In experiments on AgInTe2 (I-42d), the density is 6.12 g/cm³ (chalcopyrite, X-ray) and a = 6.43, c = 12.64 Å (chalcopyrite, polycrystal, X-ray powder diffraction). Within r2SCAN meta-GGA, tetragonal silver indium telluride (I-42d, #122) is found to have a density of 5.818 g/cm³, a mean distance to the nearest neighbour of 2.803 Å, a lattice constant a of 6.520 Å, a lattice constant c of 12.84 Å and a mean distance from In to its 4 nearest neighbours of 2.820 Å.

orthorhombic Ba3SrBiSb (Pmmm, #47) (2 + 2 superlattice) was studied in GGA-PBE, where its density equals 5.232 g/cm³, its mean distance to the nearest neighbour equals 3.586 Å, its lattice constant a equals 5.264 Å, its lattice constant b equals 5.316 Å, its lattice constant c equals 18.83 Å and its mean distance from Bi to its 9 nearest neighbours equals 3.731 Å.